Simulation summary

tetragonal ordered Mg₀.₂₅Hg₀.₂₅Zn₀.₅Se (I-4, #82); DFT (r2SCAN); bulk modulus B0: 57 GPa
rhombohedral ordered In₀.₂Ga₀.₈P₀.₄Sb₀.₆ (R3m, #160); MACE-MPA-0 (machine-learned potential); bulk modulus B0: 55 GPa
cubic La₄Po₃Te (Pm-3m, #221); rev-vdW-DF2; bulk modulus B0: 54 GPa
orthorhombic ordered Cs₁.₅Rb₀.₅PdH₂ (Amm2, #38); DFT (PBEsol); bulk modulus B0: 15 GPa